DFT results

formula & symmetry & theory & result \\
\hline
orthorhombic Na$_2$PdS$_2$ & Cmc2$_1$ & r2SCAN meta-GGA & mass density 3.61 g cm⁻³; energy above the convex hull of competing phases -25 meV atom⁻¹; cohesive energy per atom 3.43 eV atom⁻¹ \\
monoclinic NOClF$_4$ & Cm & r2SCAN+D4 & atomic volume 15 Å³/atom \\